Calculated properties

HfNbC2 in P4/mmm, (001) in-plane biaxial strain of +4.5%, no out-of-plane cell relaxation by DFT-PBE => density of electronic states g(E) within roughly 0.2 eV on either side of the Fermi level 0.311 states/eV per atom, average band velocity magnitude at E_F 6.892 10⁵ m/s, elastic strain energy 90.42 meV atom⁻¹, ⟨σ_∥⟩ (tension positive) 24.04 GPa
Sr2TiNbO6 in P4/mmm, biaxial ε_∥ = -3%, (001) plane by DFT-PBE (remark: doubtful: the k-mesh, or the interpolation on it, may be too coarse) => density of electronic states g(E) within roughly 0.2 eV on either side of the Fermi level 0.193 states/eV per atom
MnFe3 in P2/m, shear strain of +2.25% between the [001] and [010] directions by DFT-PBEsol => density of electronic states g(E) within roughly 0.2 eV on either side of the Fermi level 1.086 states/eV per atom, average band velocity magnitude at E_F 2.646 10⁵ m/s, spin polarization near E_F 41.94 %, maximum local spin moment 2.088 Bohr magnetons, elastic strain energy 2.475 meV atom⁻¹, shear stress σ_s 3.220 GPa
NbMoS2Se2 in P3m1 by DFT (r2SCAN) => density of electronic states g(E) within roughly 0.2 eV on either side of the Fermi level 0.452 states/eV per atom